{"formula": "praseodymium mononitride (PrN)", "sg": "P6₃mc", "experimental value": "PrN (cubic, Fm-3m): density = 7.49 g/cm³ (theoretical (fully dense) density)", "xc": "r²SCAN", "mass density [g/cm3]": 6.22}
{"formula": "K₂PtI₄ (potassium platinum iodide)", "sg": "P4/mmm", "xc": "HSE", "calculated smallest direct gap [eV]": 2.22}
{"formula": "CsLiMoP₂ (cesium lithium molybdenum phosphide)", "sg": "I4̄m2", "xc": "HSE", "calculated band gap Eg [eV]": 0.0}
{"formula": "thallous arsenate (Tl₃AsO₄)", "sg": "P6₃mc", "xc": "GGA-PBE", "atomic volume [Å3/atom]": 22}